CaAu3Si (calcium gold silicide) (P4/nmm) / r2SCAN / CIELAB lightness L*: 81 / a* coordinate in CIELAB color space: 3 / b*: 5 / chroma C*: 5
Y2Co2SiC (Immm) / r2SCAN / Si-site Vzz: -5.26 ×10²¹ V/m² / Si quadrupolar asymmetry parameter ηQ: 0.75 / C-site Vzz: -2.47 ×10²¹ V/m² / C quadrupolar asymmetry parameter ηQ: 0.38
Li2Au5Cd (I4/mmm) / r2SCAN / mean atomic volume: 16.7 A^3/atom
Ba2Ti3Ir4O18 (barium titanium iridium oxide) (P21/c) / r2SCAN / effective electron mass at 12° to the a* axis: 5.4 mₑ / electron effective mass along the b axis: 22 mₑ / me* (12° from [001]): 30 mₑ
intermetallic La5Sc4Ga4 (I4/m) / r2SCAN / d ln M/d ln V: 1.78 / bulk modulus of elasticity: 50.5 GPa
intermetallic Sc6FeCu5 (Immm) / r2SCAN / average net Bader charge per Sc atom: 1.47 e / average net Bader charge per Fe atom: -1.55 e / average net Bader charge per Cu atom: -1.45 e
intermetallic Mg7In2Ga (P3m1) / r2SCAN / n(In 5s) per atom summed over filled states: 1.6 / band center ε_5s − EF of occupied In states: -5.92 eV / n(In 5p) per atom summed over filled states: 4.0 / band center ε_5p − EF of occupied In states: -2.07 eV / n(Ga 4s) per atom summed over filled states: 1.7 / band center ε_4s − EF of occupied Ga states: -6.39 eV
intermetallic Zn2Sn (Cmcm) / r2SCAN / Im ε_inter at ħω = 0.5 eV: 101 / Im ε_inter at ħω = 0.75 eV: 86 / Im ε_inter at ħω = 1 eV: 69 / Im ε_inter at ħω = 1.25 eV: 65 / Im ε_inter at ħω = 1.5 eV: 60 / Im ε_inter at ħω = 2 eV: 30
intermetallic SrAg3Ga3 (R-3m) / r2SCAN / Ag–Ga nearest-neighbor distance: 2.74 Å / Sr–Ag nearest-neighbor distance: 3.21 Å
Ca2RuSi2 (C2/m), 99Ru Mössbauer spectrum / r2SCAN / Ru isomer shift relative to Ru metal: -0.28 mm/s / quadrupole coupling eQV_zz at the Ru site: -0.25 mm/s / Ru-site Vzz: -3.19 ×10²¹ V/m² / Ru quadrupolar asymmetry parameter ηQ: 0.13
C7H6ClNO5 (P-1) / r2SCAN+rVV10 / ΔE_hull: 365 meV per atom / atomisation energy per atom: 4.84 eV atom⁻¹ / density: 1.79 g cm⁻³
Cs2Dy2HfS6 (cesium dysprosium hafnium sulfide) (C2/m) / r2SCAN+rVV10 shifted to the HSE06 gap (remark: 4f levels left out) / direct optical absorption onset E_onset at 1 μm⁻¹: 3.62 eV / calculated E_onset − Eg: 0.71 eV / direct optical absorption onset E_onset at 10 μm⁻¹: 3.81 eV / 589 nm absorption coefficient due to k-conserving transitions: 0.00 per μm / theoretical maximum power conversion efficiency of a 0.5 μm thick solar cell from direct absorption: 0.8 %
intermetallic La2AuAl7 (P-4m2) / r2SCAN / 450 nm reflectance: 57 % / 550 nm reflectance: 63 % / 633 nm reflectance: 63 % / 650 nm reflectance: 63 %
LaPrH2Cl4 (P-6m2) / HSE06 (remark: 4f levels left out) / calculated band-gap energy: 5.42 eV
intermetallic La2RhAuGa (P21/m) / r2SCAN / 450 nm reflectance: 48 % / 550 nm reflectance: 50 % / 633 nm reflectance: 52 % / 650 nm reflectance: 52 %
intermetallic Ba2Zn3 (Immm) / r2SCAN (remark: metallic, and in good metals electrons carry most of the heat) / bulk/shear modulus ratio: 2.85 / longitudinal sound velocity: 2.76 km/s / transverse wave speed cT: 1.35 km/s / average sound velocity: 1.52 km/s / T_Debye: 146 K / minimum lattice thermal conductivity: 0.32 W/(m·K)